First-principles data

crystal & symmetry & case & functional & remark & result \\
\hline
non-crystalline InGaZnO$_4$ formed by cooling at 270 kelvin per picosecond & - & H atom (neighbours Ga at 1.57 Å (which has 3 O); nearest O at 2.37 and 2.68 Å) at interstitial H (charge -1; as H on metal; nearest metals Ga at 1.6 Å, Ga at 2.3 Å, In at 2.5 Å, Ga at 3.0 Å and Ga at 3.2 Å) & LAK on r2SCAN geometries & such values missed their lab check, which had only other elements; a learned potential made the glass; usually not the lowest form at this charge & quadrupole coupling C_Q of ²H 0.077 MHz; field-gradient asymmetry η 0.16 \\
W$_2$C & No. 162 & Ti$_\text{W}$ center & DFT-r2SCAN & not checked against measurements & solution energy (against bulk Ti and bulk W) -2.04 eV \\
monoclinic P21/c Hf$_{0.5}$Zr$_{0.5}$O$_2$ co-doped with Y (12.5%) and Ta (12.5%) on the cation sublattice & - & zero external stress, random alloy modelled by one Hf$_{12}$Zr$_{12}$Y$_4$Ta$_4$O$_{64}$ SQS & DFT (LDA) & not checked against measurements & energy relative to the polar Pca21 phase -28.2 meV per formula unit \\
clean m-ZrO$_2$(001) & - & surface Zr atom (bonded to 6 O; 1.1 Å below the surface's top heavy atom; one of 4 alike) & r2SCAN ΔSCF on r2SCAN+rVV10 geometries & its lab check passed, but had no case like this; the surface is metastable, as it has a lower form; less sure for a transition metal in a compound & core-level Zr 3d5/2 binding-energy shift (relative to the substrate's own line) -0.14 eV; initial-state part of the Zr 3d5/2 shift (relative to the substrate's own line) -0.33 eV; final-state (screening) part of the Zr 3d5/2 shift (relative to the substrate's own line) 0.19 eV \\